Computed values

LAK ΔSCF on r2SCAN geometries predicts that a Ga atom (neighbours O at 1.77, 1.85, 1.89 and 1.91 Å; nearest metal Ga at 2.98 Å; 2.09 Å from the defect) at an O vacancy (charge +2; the missing O was bonded to 1 In and 2 Ga; nearest metals Ga at 1.6 Å, Ga at 2.1 Å, In at 2.3 Å, In at 3.3 Å and Zn at 3.6 Å) in a-InGaZnO₄ (cooling rate 270 K/ps) (remark: not checked against measurements; a learned potential made the glass; includes a lasting rearrangement of the glass; without the cell's charged background, about 0.2 eV higher per unit of positive charge) has a core-level Ga 2p binding-energy shift (relative to its element's mean in the defect-free film) of 0.33 eV.